## K2NaAg3C6N6 (space group P-31m), boron substituting for carbon (B_C), 1 out of 12
GGA-PBEsol results
net spin magnetisation per cell: 1 μ_B
largest single-site spin moment (m_max): 0.095 μ_B

## anti-Ruddlesden-Popper Na4OI2, selenium substituting for iodine (Se_I), 1 out of 10
r²SCAN results
net spin magnetisation per cell: 1 μ_B
largest single-site spin moment (m_max): 0.215 μ_B

## Li4Sr3Ge2N6 (space group C2/m), neutral vacancy on the germanium sublattice (V_Ge), 45-site supercell
rev-vdW-DF2 results
remark: doubtful: the moment doesn't fit the electron count, so bands are partly filled on this k-mesh
net spin magnetisation per cell: 3.843 μ_B
largest single-site spin moment (m_max): 0.642 μ_B

## BaCa3Se4 (space group P4/mmm), neutral vacancy on the calcium sublattice (V_Ca) (site 2 of 2), 32-site supercell
r2SCAN+D3(BJ)-ATM results
remark: doubtful: the moment doesn't fit the electron count, so bands are partly filled on this k-mesh
net spin magnetisation per cell: 1.482 μ_B
largest single-site spin moment (m_max): 0.270 μ_B

## RbCu2Br3 (space group Cmcm), neutral vacancy on the bromine sublattice (V_Br) (5-fold site), 24-site supercell
r²SCAN results
net spin magnetisation per cell: 1 μ_B
largest single-site spin moment (m_max): 0.126 μ_B

## In2Al6As7Sb (space group P3m1), Si substituting for Al (site 1 of 6), 1 in 18
GGA-PBEsol results
remark: doubtful
net spin magnetisation per cell: 0.132 μ_B
largest single-site spin moment (m_max): 0.022 μ_B

## Ta2VO6 (space group P42/mnm), fluorine substituting for oxygen (F_O) (site 2 of 2), 1 out of 24
GGA-PBEsol results
remark: not the ground state; doubtful: the moment doesn't fit the electron count, so bands are partly filled on this k-mesh
net spin magnetisation per cell: 11.4 μ_B
largest single-site spin moment (m_max): 1.963 μ_B

## AmOBr (space group P4/nmm), neutral vacancy on the americium sublattice (V_Am), 24-site supercell
LDA+U results
net spin magnetisation per cell: 39 μ_B
largest single-site spin moment (m_max): 5.230 μ_B

## CsAuS (space group Cmcm), antimony substituting for sulfur (Sb_S), 1 out of 8
GGA-PBEsol results
net spin magnetisation per cell: 1 μ_B
largest single-site spin moment (m_max): 0.256 μ_B

## MgAg2SnS4 (space group P-42m), arsenic substituting for sulfur (As_S), 1 out of 16
mBEEF results
net spin magnetisation per cell: 1 μ_B
largest single-site spin moment (m_max): 0.257 μ_B

## Ag2AuGaF6 (space group C2/m), neutral copper interstitial (Cu_i), 30-site supercell
GGA-PBEsol results
net spin magnetisation per cell: 1 μ_B
largest single-site spin moment (m_max): 0.370 μ_B

## Cs2AsTe3 (space group P21/c), neutral vacancy on the arsenic sublattice (V_As), 24-site supercell
r²SCAN results
net spin magnetisation per cell: 1 μ_B
largest single-site spin moment (m_max): 0.185 μ_B